Computed values

With PBEsol, we obtain for Mo4Ru3Al (P4/mmm) a lowest optical phonon frequency at Γ (imaginary shown as negative) of 75.68 1/cm, a phonon-limited basal-plane resistivity at room temperature of 19.46 μΩ cm, a phonon resistivity ρ_ph parallel to c at room temperature of 78.96 μΩ cm, a dimensionless electron–phonon coupling λ_el-ph of 1.054 and a mean free path of electrons at room temperature of 3.502 nm. Calculations on Mg2SSe (P-4m2) (+1.5% biaxial strain in the (100) plane) with PBEsol yield a lowest optical phonon frequency at Γ (imaginary shown as negative) of 96.75 1/cm, a mean κ_lat (T = 300 K) of 15.65 W/(m K), an in-plane (⊥ c) lattice thermal conductivity at room temperature of 16.87 W/(m K), a lattice thermal conductivity κ_L along c at room temperature of 13.22 W/(m K) and a lattice thermal conductivity (κ_xx + κ_yy + κ_zz)/3 at room temperature with one isotope per element of 16.57 W/(m K). Calculations on YAuSTe (R-3m) (constrained to the LaAuSTe lattice) with rVV10 yield a lowest optical phonon frequency at Γ (imaginary shown as negative) of 13.35 1/cm. Calculations on ordered PtS0.5Se1.5 (Cm) (at p = 6 GPa) with r2SCAN+D3(BJ) yield a lowest optical phonon frequency at Γ (imaginary shown as negative) of 99.49 1/cm. With r2SCAN, we obtain for SrBeSbH (P3m1) (-3% uniaxial strain along [0001]) a lowest optical phonon frequency at Γ (imaginary shown as negative) of 128.1 1/cm. Calculations on CaSiF6 (Fm-3m) with r2SCAN yield a lowest optical phonon frequency at Γ (imaginary shown as negative) of -33.85 1/cm, a mean electronic dielectric constant ε_∞ of 1.784, an orientationally averaged refractive index in the long-wavelength limit of 1.335 and a linear birefringence (e-ray index minus o-ray index) of 0.000. Calculations on ordered AgGaSe0.5S0.5Te (C2) ((001) biaxial strain, ε_∥ = +1%, ε_⊥ = 0) with HSE06 yield a lowest optical phonon frequency at Γ (imaginary shown as negative) of 28.48 1/cm. Calculations on Cs2CuPbF6 (Fm-3m) with PBEsol yield a lowest optical phonon frequency at Γ (imaginary shown as negative) of 68.52 1/cm. With PBEsol, we obtain for MgZrRuAg (P4mm) a lowest optical phonon frequency at Γ (imaginary shown as negative) of 101.8 1/cm. With r2SCAN+D4, we obtain for Li3H3N2 (Pm) a lowest optical phonon frequency at Γ (imaginary shown as negative) of -189.6 1/cm, a mean electronic dielectric constant ε_∞ of 3.087 and an orientationally averaged refractive index in the long-wavelength limit of 1.757. With HSEsol, we obtain for SrPdH4 (Immm) (+1.5% shear strain between [001] and [100]) a lowest optical phonon frequency at Γ (imaginary shown as negative) of 109.9 1/cm. Calculations on MgSc2HfN4 (P2/m) (uniaxial strain ε = +2% along [100]) with PET-OMAD-S (machine-learned potential) yield a lowest optical phonon frequency at Γ (imaginary shown as negative) of 122.6 1/cm. Calculations on Au2AgCu (Cmmm) with PBEsol yield a lowest optical phonon frequency at Γ (imaginary shown as negative) of 38.67 1/cm, a dimensionless electron–phonon coupling λ_el-ph of 0.180 and a mean free path of electrons at room temperature of 31.92 nm. Calculations on Mg2C (Fm-3m) ((001) biaxial strain, ε_∥ = +3%, ε_⊥ = 0) with PBEsol yield a lowest optical phonon frequency at Γ (imaginary shown as negative) of 333.9 1/cm. With r2SCAN, we obtain for NbGe2 (Fddd) a lowest optical phonon frequency at Γ (imaginary shown as negative) of 106.5 1/cm. Calculations on ZrAgGa2 (P4/mmm) with BEEF-vdW yield a lowest optical phonon frequency at Γ (imaginary shown as negative) of 96.37 1/cm.